Calculated properties

Q: What does DFT (PBEsol) give for ScMgIn (space group I4mm)?
A: The density is 4.60 g/cm^3 and the DOS at the Fermi level is 0.44 per eV per atom.